DFT results

formula & symmetry & case & functional & result \\
\hline
Nb2C & P-3m1 & O substituting for C, 1 in 9 & HSE & electronic DOS in a window of about ±0.4 eV centered on the Fermi energy 0.311 states/eV per atom \\
SnPt11Al4 & P4/mmm & middle pair & SevenNet-l3i5 (machine-learned potential) & pair interaction energy E_int (negative values indicate attraction) 0.477 eV \\
tetragonal Au₂IrZn₅ & I4/mmm, tetragonal & (100) slab, 8.0 Å film & DFT-LDA & electronic DOS in a window of about ±0.2 eV centered on the Fermi energy 0.271 states/eV per atom \\
cubic InNiRuZr & F-43m, cubic & (110) slab, 9.0 Å film & r²SCAN & surface energy per unit area 1.60 J/m2 \\